Simulation summary

compound; system; functional; remark; result
reaction TaH2Cp2* → TaH2(Cp)* + (Cp)* on N-terminated ε-TaN(10-11); -; RPBE//rev-vdW-DF2; "this method puts whole depositions too far uphill; an adsorbate's ring lies on the surface, and has nearly left its metal"; reaction energy for separately adsorbed reactants and products -1.53 eV
CHOH(ads) → COH(ads) + H(ads) on tetragonal MoSi2(110) (Mo/Si termination); -; RPBE//rev-vdW-DF2; not checked against measurements; reaction energy for separately adsorbed reactants and products -0.43 eV
the reaction H2* → 2 H* on Al-terminated D023-ZrAl3(110); -; optB88-vdW//rev-vdW-DF2; not checked against measurements; reaction energy for separately adsorbed reactants and products -0.48 eV
reaction SiHCl3* → SiHCl2* + Cl* on Si-terminated TaSi2(10-12) precovered with 3.9 N(CH3)2 per nm²; cell cross-section 1.53 nm^2; rev-vdW-DF2; "not checked against measurements; the layer rearranges into a higher form than its reference, and a lower one may exist"; reaction energy for separately adsorbed reactants and products -0.17 eV
Si0.5Ge0.5(100)-(2×1) surface, each dimer atom capped by one Cl; etch step (*Ge)2(*GeCl)SiCl + Cl(g) → (*Ge)(*GeCl)SiCl2 + *Ge• (Cl• breaking the Si-Ge back bond, from the Si side), bonded neighbors of one Si in the initial state: Cl (2.04 Å), Ge (2.38 Å), Ge (2.39 Å), Ge (2.46 Å), lateral cell area 1.22 nm²; rev-vdW-DF2//r2SCAN+rVV10; "not checked against measurements; a structure isn't fully relaxed; its electronic state is in doubt; one random arrangement of the alloy; without the halogen atom's spin-orbit coupling"; E(product) − E(separated reactants) -1.86 eV
α-cristobalite SiO2(101) with 4.9 Q3 silanols (single Si-OH) per nm²; "reaction O-InMe2* → O-In(CH2)* + CH4 (hydrogen transfer between ligands; following O-H* + InMe3 → O-InMe2* + CH4; the grafted In is bonded to one O and one OH of the surface), periodic surface cell, 1.63 nm²"; RPBE//r2SCAN+rVV10; not checked against measurements; reaction energy to separated products at the most favorable site found 1.92 eV
SiHCl3(a) → SiCl3(a) + H(a) on Si-terminated Mo3Si(110) predosed to a coverage of 8.9 C atoms/nm²; cell cross-section 1.35 nm^2; r2SCAN+rVV10//rev-vdW-DF2; "not checked against measurements; the surface itself rearranges; an adsorbed state may be short-lived; may include a further rebuilding of the surface"; reaction energy for separately adsorbed reactants and products -1.09 eV
the reaction CH2OH* → HCHO* + H* on Si-terminated HfSi(210) (axes b < c < a); -; optB88-vdW//rev-vdW-DF2; not checked against measurements; reaction energy for separately adsorbed reactants and products -0.74 eV